Simulation summary

[PBEsol] rhombohedral Fe1 Hf2 Mn3 (space group R-3m, no. 166), neutral Hf-on-Fe antisite defect, 24 atoms/cell: spin polarisation in the vicinity of the Fermi level = 12.71 %, net μ_spin per cell = 8.824 μ_B, maximum site-projected spin moment = 1.167 μ_B
[LDA] tetragonal Cu9 Ge1 Zn2 (space group P4/mmm, no. 123), neutral interstitial B atom, 48 atoms/cell: DOS within ~0.4 eV of E_F = 0.258 states/eV per atom
[PET-MAD-S 1.6 (machine-learned potential)] Zr6SeS3 (space group Amm2): incompressibility = 70 GPa
[TPSS] Ti2Al5 (space group I4/mmm), neutral Al-on-Ti antisite, 35-atom cell, Ti-rich (remark: doubtful: it includes the strain energy of another functional's geometry): defect formation energy = -0.25 eV
[r2SCAN] cubic Co7 Cu1 (space group Fm-3m, no. 225), neutral Co-on-Cu antisite defect, 32 atoms/cell: average outward displacement of the defect's nearest neighbors = -0.015 Å, maximum change in position of a host atom = 0.015 Å
[GAM] monoclinic Co1 Fe4 Ni11 (space group C2/m, no. 12), neutral missing Ni atom (site 2 of 5), 48 atoms/cell: DOS within ~0.4 eV of E_F = 0.758 states/eV per atom, spin polarisation in the vicinity of the Fermi level = -63.35 %, net μ_spin per cell = 62.08 μ_B, maximum site-projected spin moment = 3.072 μ_B
[PET-MAD-S 1.6 (machine-learned potential)] tetragonal Au3 Ga4 Pd1 Y2 (space group P-4m2, no. 115), neutral native Pd interstitial, 30-atom supercell, elemental reference states: defect formation energy = 0.95 eV
[r²SCAN+rVV10] orthorhombic Ir3 Ni5 (space group Cmmm, no. 65), neutral missing Ir atom (next to 2 Ir and 10 Ni), Ni-rich case, periodic cell with 32 atoms: defect formation energy = 1.84 eV
[r²SCAN+rVV10] kyanite (Al₂SiO₅), Al-site Pt (site 4 of 4), 1 out of 8: net μ_spin per cell = 1 μ_B, maximum site-projected spin moment = 0.577 μ_B
[LDA] trigonal Cd5 Se6 Zn1 (10-10) (space group P31m, no. 157), film thickness 19.1 Å (remark: doubtful: it includes the strain energy of another functional's geometry): surface energy per unit area = 0.47 J/m2
[HSE06] Au1 Ca6 Sb2, (10-10)-oriented slab, film thickness ~14 Å, plane indexed on the ordered lattice, Ba replacing the outermost Ca atoms: theoretical energy gap = 0.00 eV
[HSE06] rhombohedral Mg1 S8 Ti4 (space group R-3m, no. 166): DOS within ~0.4 eV of E_F = 0.337 states/eV per atom
[TASK] tetragonal Co1 Pd1 Zn6 (space group P4/mmm, no. 123), neutral missing Pd atom, 32 atoms/cell: DOS within ~0.4 eV of E_F = 0.456 states/eV per atom
[DD-r²SCANH] orthorhombic Hg1 Mg2 Te5 Zn2 (space group Imm2, no. 44): theoretical largest energy gap near the Fermi level = 2.066 eV, theoretical highest occupied to lowest unoccupied eigenvalue gap = 2.066 eV
[LDA] tetragonal Ge1 Sc1 Zn2 (space group P4/mmm, no. 123), neutral missing Sc atom, 32-atom supercell, elemental reference states (remark: doubtful: it includes the strain energy of another functional's geometry): defect formation energy = 3.15 eV
[MACE-MPA-0 (machine-learned potential)] monoclinic Ca2 Lu3 O8 Y1 (space group Cm, no. 8): incompressibility = 127 GPa
[HSE06] tetragonal Bi1 In1 Pt5 (space group P4/mmm, no. 123), Bi-site Sn, 1 out of 4: energy of substitution = -0.98 eV
[r²SCAN+rVV10] triclinic Ni2 Pt1 S2 Se1 Te3 (space group P1, no. 1): average volume per atom = 20.0 Å3/atom
[HSE06] Al2GeS (space group I-42d), (110) surface, 3.9 Å film: theoretical energy gap = 2.03 eV
[PBEsol] LiAg3Br4 (space group I-42m), Pb substituting for Li, 1 in 4 (remark: doubtful: it relaxed to a cell whose proportions differ from the given one's by over 8%): theoretical largest energy gap near the Fermi level = 1.690 eV, theoretical highest occupied to lowest unoccupied eigenvalue gap = 0.000 eV
[r²SCAN+SOC] tetragonal Ba1 Ca3 Pd1 (space group I4mm, no. 107): theoretical energy gap = 0.00 eV
[r²SCANh] orthorhombic Cd3 Hg1 Te4 (space group Pmm2, no. 25): theoretical largest energy gap near the Fermi level = 1.234 eV, theoretical highest occupied to lowest unoccupied eigenvalue gap = 1.234 eV [measured: Cd0.75Hg0.25Te (alloy, F-43m): optical gap 1.15 eV (film, electrodeposited as x = 0.72, annealed at 300 C with Hg loss, optical absorption)]
[r2SCAN] cubic Al1 Co1 Mn2 (space group F-43m, no. 216), Mn-site Ag (next to 4 Al and 4 Mn), dopant: Ag, 6.25%: net μ_spin per cell = 62 μ_B, maximum site-projected spin moment = 3.694 μ_B
[r²SCAN+rVV10] monoclinic Co1 V10 (space group C2/m, no. 12): average volume per atom = 12.8 Å3/atom